Computed values

* Zn$_2$SSe (P3m1), at 1 GPa: PBEsol mean atomic volume 20 Å³ per atom
* MgCd$_2$HgTe$_4$ (P$\bar{4}$2m), at 2 GPa: PBEsol frequency of the lowest Γ-point optical mode (negative values denote imaginary frequencies) 16.61 cm-1
* CaNa$_2$SiSTe$_3$ (Cm): PBEsol bulk modulus 25 GPa
* HgTlAlSeTe$_3$ (P1): PBEsol (remark: without LO-TO splitting) maximum zone-center phonon frequency (no LO-TO splitting) 337 cm-1